First-principles data

Formula, Space group, System, Functional, Onset of strong absorption (10 per μm) [eV], Reflectance at 589 nm [%], Refractive index at 589 nm, Extinction coefficient at 589 nm, Refractive index at 193 nm, Extinction coefficient at 193 nm
orthorhombic TlVF₈ (thallium vanadium fluoride), No. 38, in the unit cell of TlNbF₈, GGA-PBEsol, 3.089, 13.37, 2.153, 0.019, 1.382, 0.733
LaCuO2, P63/mmc, -, HSE, 4.017, 11.24, 2.009, 0.000, 1.846, 0.598
trigonal H₈TiN₂F₆, No. 164, under an applied pressure of 1 GPa, DD-r²SCANH, 10.33, 3.328, 1.446, 0.000, 1.515, 0.000
orthorhombic InGa₂AlSb₄ (indium gallium aluminum antimonide), No. 39, -, HSE, 1.931, 40.94, 4.440, 0.692, 0.913, 2.540